O3 adsorbate on the clean (111) surface of copper, coverage 1.14 per nm², reacted: split into O2 (on Cu) and O (on Cu), 1 O-O bond opened / r²SCAN+rVV10 (remark: this method missed its lab check; other products may be lower) / energy of reactive adsorption from the gas phase, negative for exothermic adsorption -4.71 eV
LuOs2Si2 (I4/mmm) / r²SCAN + SOC + Boltzmann transport (remark: the same calculation in r2SCAN missed its lab check) / ρ_ph along the a axis at 673 K 64.7 μΩ cm / c-axis phonon-limited resistivity at 673 K 53.2 μΩ cm / average electrical resistivity over crystal directions at 673 K, phonon scattering only 60.4 μΩ cm
dititanium nitride (Ti2N) (P4_2/mnm), Mn diffusing by the vacancy mechanism, substitutional on the Ti site, paired with V_Ti / optB86b-vdW on r²SCAN geometries (remark: the same calculation in r2SCAN missed its lab check) / E_a for diffusion at constant c_v 1.89 eV
product complex of the gas-phase reaction Zr(N(CH3)2)4 + Si(NH2)4 → Zr(NHSi(NH2)3)(N(CH3)2)3 + HN(CH3)2, singlet; second reactant: a molecular model of an amino group; surface modeled: silicon nitride / ωB97M-V//ωB97X-D3(BJ) (remark: not checked against measurements) / ΔH_298 with respect to the isolated reactants -103.7 kJ/mol
ordered Hf0.5Zr0.5O2 (Pc), vacancy–vacancy complex (VO–VO), polar orthorhombic phase, Hf and Zr in alternate (001) planes, charge -1, spin 1/2, on the O site with 2 Hf and 2 Zr at a mean 2.19 Å and the O site with 2 Hf and 2 Zr at a mean 2.19 Å, about C1 symmetry, nucleus: Zr with 6 O at 2.07 to 2.24 Å, 3.4 Å from the atom with the most spin / DD-PBE0 on HSE06 geometries (remark: hardly checked against measurements for such a metal; this charge is never the stable one; the orbital term is left out, and may be large; the isotropic part lacks core polarization) / axial hyperfine parameter b of ⁹¹Zr (defined by A∥ = a + 2b) -2.36 MHz
clean NiSi(010) surface (indexed in Pnma with b as the shortest axis), F atom (bonded to W, and to Ni of the surface) of intact adsorbed WF6, coverage = 0.89/nm2 / r²SCAN ΔSCF on r²SCAN+rVV10 geometries (remark: not checked against measurements; the thin slab distorts; the surface is metastable, as it has a lower form; partly dissociated, with a bond stretched by over 18%; at best metastable, as a reacted form is lower) / ΔBE(F 1s) vs. F bonded to W in WF6(g) (adsorbate-free surface work function Φ added) -3.98 eV / F 1s binding-energy shift excluding final-state relaxation, relative to F bound to W in gaseous WF6 and aligned to the vacuum level by adding the adsorbate-free work function -1.10 eV / F 1s core-level shift minus its initial-state part, both relative to F bonded to W in gas-phase WF6 and with the adsorbate-free surface work function added -2.88 eV
C in an interstitial site at the commensurate RuAl(110)/3C-SiC(111) interface with Si termination on the SiC side, one impurity atom per 1.64 nm², near-coincidence match of 13:20 surface cells, in-plane rotation 16.1°, misfit accommodated by straining SiC 0.8% and -1.3% / PBEsol (remark: the same calculation in r2SCAN missed its lab check; an idealized interface, with no sites tried inside the SiC; includes a transfer of charge that parted faces wouldn't have) / Rice-Wang change in work of separation per solute atom, solute on the SiC fracture surface (negative if embrittling) -0.85 eV
SiH/ScSi(010) (Sc/Si-terminated, axis convention c < a < b) / RPBE//rev-vdW-DF2 (remark: the same calculation in rev-vdW-DF2 missed its lab check; the program warned about an electronic state) / formation energy ΔE_f with respect to gaseous SiH4 and H2 -0.56 eV